Formula & Symmetry & Method & Remark & net magnetic moment μ [μB/atom] \\
\hline
Li5Fe3O8 & C2, no. 5 & r²SCAN+U & the magnetic order is undecided & 0.19 \\